Computed values

When BaPb2Cl6 (#162) is calculated with r²SCAN+rVV10, the mean Bader charge (Ba) is 1.64 e, the mean Bader charge (Pb) is 1.35 e and the mean Bader charge (Cl) is -0.72 e.